Within B3LYP-D4/C-PCM, aqueous-phase oxidation of the Si-Si bond of SiH(OSiH3)2-SiH3 (Si native-oxide cluster model) by H2O2 + HF (3 extra explicit H2O, preassociated etchant at 1 mol/L, concerted oxidation) (remark: this method missed its lab check) is found to have a ΔG(lower → upper point) at T = 25 °C using the barrier-determining pair from ωB97M-V of 99.3 kJ/mol.
Within B3LYP-D4/C-PCM, the aqueous-phase hydrolysis of the In-P linkage by H3O⁺ in the In(OH)2(H2O)-PH2 cluster representing InP (hydrolysis in 1 M etchant with 6 extra explicit solvent waters) (remark: this method missed its lab check; the metal has fewer neighbors than in many solids, so may react far more easily than its film; the metal may hold too few waters; ωB97M-V's barriers on metals are below measured ones) is found to have a ΔG(lower → upper point) at T = 25 °C using the barrier-determining pair from ωB97M-V of 70.3 kJ/mol.
the breaking of the Si-N bond by H2PO4⁻(aq) in SiN_x modeled as the cluster Si(NHSiH3)(NH2)2-NHSiH3 (3 additional explicit water molecules, 1 M etchant, associative mechanism) was studied in B3LYP-D4/C-PCM (remark: this method missed its lab check; ωB97M-V's Si-N barriers are far below those from measured etch rates), where its ΔG(lower → upper point) at T = 25 °C using the barrier-determining pair from ωB97M-V equals 33.0 kJ/mol.
Within B3LYP-D4/C-PCM, the cleavage of the Ge–Si bond by HF in water for the GeH2(SiH3)-SiH3 cluster model of SiGe (4 additional explicit water molecules, 1 M etchant, direct pathway without adduct formation) (remark: this method missed its lab check; ωB97M-V's barriers for Ge and SiGe are far above those from measured etch rates) is found to have a ΔG(lower → upper point) at T = 25 °C using the barrier-determining pair from ωB97M-V of 180.1 kJ/mol.
the aqueous cleavage of the In-O bond of In(OH)2(H2O)-OZn(OH)(H2O)2 (a cluster model of an oxide of In, Ga, Zn or Sn, such as IGZO or ITO) by HF with H3O⁺ (3 more waters included explicitly, 1 mol dm⁻³ etchant with its components already associated, metal first takes up the new ligand) was studied in B3LYP-D4/C-PCM (remark: this method missed its lab check; the metal has fewer neighbors than in many solids, so may react far more easily than its film; the metal may hold too few waters; ωB97M-V's barriers on metals are below measured ones; forms with a further bridge, which can be much lower, were left out), where its ΔG(lower → upper point) at T = 25 °C using the barrier-determining pair from ωB97M-V equals 43.8 kJ/mol.
Within B3LYP-D4/C-PCM, Si-H bond scission in Si(OSiH3)2(SiH3)-H by OH⁻ with N(CH3)4⁺ in aqueous solution (model of silicon's native oxide) (explicit solvation by 3 extra waters, 1 molar etchant in preassociated form, associative channel) (remark: this method missed its lab check) is found to have a ΔG(lower → upper point) at T = 25 °C using the barrier-determining pair from ωB97M-V of 36.5 kJ/mol.
the aqueous cleavage of the Sn-O bond of Sn(OH)3-OIn(OH)2(H2O) (a cluster model of an oxide of In, Ga, Zn or Sn, such as IGZO or ITO) by oxalic acid (3 further explicit waters, etchant at 1 mol/L, a path on which the metal first binds the new group) was studied in B3LYP-D4/C-PCM (remark: this method missed its lab check; the metal has fewer neighbors than in many solids, so may react far more easily than its film; the metal may hold too few waters; ωB97M-V's barriers on metals are below measured ones; forms with a further bridge, which can be much lower, were left out), where its ΔG(lower → upper point) at T = 25 °C using the barrier-determining pair from ωB97M-V equals 74.8 kJ/mol.
Within B3LYP-D4/C-PCM, HF-induced cleavage of the Si-C bond of SiF3-C2H5 in water (cluster model of an as-deposited or plasma-treated low-k film) (3 additional explicit water molecules, 1 M etchant, associative mechanism) (remark: this method missed its lab check) is found to have a ΔG(lower → upper point) at T = 25 °C using the barrier-determining pair from ωB97M-V of 150.6 kJ/mol.
Within B3LYP-D4/C-PCM, the aqueous cleavage of the Si-O bond of Si(CH3)F2-OSiH3 (a cluster model of a low-k organosilicate) by F⁻ (3 further explicit waters, etchant at 1 mol/L, associative path) (remark: this method missed its lab check; rough, as its top isn't a saddle) is found to have a ΔG(lower → upper point) at T = 25 °C using the barrier-determining pair from ωB97M-V of 90.5 kJ/mol.
NH3-assisted hydrolysis of the Si–O bond at Si(OH)2-O in ring Si(OH)2O(SiH2O), a cluster model of strained SiO2, in aqueous solution (3 additional explicit water molecules, 1 M etchant, associative mechanism) was studied in B3LYP-D4/C-PCM (remark: this method missed its lab check), where its ΔG(lower → upper point) at T = 25 °C using the barrier-determining pair from ωB97M-V equals 16.5 kJ/mol.
Within B3LYP-D4/C-PCM, aqueous OH⁻ etching of the Si-O bond of Si(OH)3-OH (4 additional explicit water molecules, 1 M etchant, associative mechanism) (remark: this method missed its lab check) is found to have a ΔG(lower → upper point) at T = 25 °C using the barrier-determining pair from ωB97M-V of 63.9 kJ/mol.
Within B3LYP-D4/C-PCM, the aqueous cleavage of the Si-N bond of SiF2-NH in the ring SiF2NH(SiH2NH) (a cluster model of silicon nitride) by HF with H3O⁺ (3 further explicit waters, etchant at 1 mol/L, its parts already together, associative path) (remark: this method missed its lab check; rough, as its top isn't a saddle; ωB97M-V's Si-N barriers are far below those from measured etch rates) is found to have a ΔG(lower → upper point) at T = 25 °C using the barrier-determining pair from ωB97M-V of 23.2 kJ/mol.
Within B3LYP-D4/C-PCM, the aqueous cleavage of the Ti-N bond of Ti(NH2)3-NHTi(NH2)3 (a cluster model of a nitrogen-rich nitride of Ti) by H2O2 (keeping its O-O bond) (3 extra explicit H2O, [etchant] = 1 M, incoming ligand coordinates to the metal first) (remark: this method missed its lab check; the metal has fewer neighbors than in many solids, so may react far more easily than its film; the metal may hold too few waters; ωB97M-V's barriers on metals are below measured ones; forms with a further bridge, which can be much lower, were left out) is found to have a ΔG(lower → upper point) at T = 25 °C using the barrier-determining pair from ωB97M-V of 16.4 kJ/mol.
Within B3LYP-D4/C-PCM, the aqueous cleavage of the Si-H bond of SiF3-H by F⁻ with NH4⁺ (explicit solvation by 3 extra waters, 1 molar etchant in preassociated form, associative channel) (remark: this method missed its lab check) is found to have a ΔG(lower → upper point) at T = 25 °C using the barrier-determining pair from ωB97M-V of 67.6 kJ/mol.
Within B3LYP-D4/C-PCM, the NH3-aided aqueous reaction of water with the SiGe model cluster GeH3-SiH3 that breaks the Ge–Si bond (3 additional explicit water molecules, 1 M etchant, direct pathway without adduct formation) (remark: this method missed its lab check; rough, as its top isn't a saddle; ωB97M-V's barriers for Ge and SiGe are far above those from measured etch rates) is found to have a ΔG(lower → upper point) at T = 25 °C using the barrier-determining pair from ωB97M-V of 162.2 kJ/mol.